- Sc2GaAlO6 [Cm]: r²SCAN mean radius of the first coordination shell around the scandium site 2.125 Å
- ScBN2 [Cm]: PBE+D3(BJ) mean radius of the first coordination shell around the scandium site 2.159 Å
- ScAlO3 [Cm]: PBEsol mean radius of the first coordination shell around the scandium site 2.032 Å
- ordered Sc2Se0.5Te2.5 [Cm]: PBE+D3(BJ) mean radius of the first coordination shell around the scandium site 2.879 Å
- Sc4AsN3 [Cm]: r²SCAN mean radius of the first coordination shell around the scandium site 2.204 Å